Computed values

| Crystal | System | Functional | Remark | Area-normalised count of contacts from film oxygen to electrode titanium [per nm²] | Closest O(film)···Ti(electrode) contact [Å] | ⟨d⟩ of O(film)–Ti(electrode) contacts [Å] | Area-normalised count of contacts from film zirconium to electrode titanium [per nm²] | Closest Zr(film)···Ti(electrode) contact [Å] | ⟨d⟩ of Zr(film)–Ti(electrode) contacts [Å] |
|---|---|---|---|---|---|---|---|---|---|
| short-circuited TiN(111)/Pca2_1-Hf0.5Zr0.5O2(001)/TiN(111) heterostructure with each electrode terminated by its Ti plane | 8 cation planes thick, ordered alloy, rock-salt TiN strained to fit the film, abrupt single-domain model, polarization counted from cubic fluorite, with Zr in place of all the outermost cations at its top interface, polarized away from the top interface, at the interface that the polarization points away from | r2SCAN+rVV10 | not checked against measurements; the film became distorted at an interface | 22.7 | 2.09 | 2.15 | 26.5 | 2.89 | 3.43 |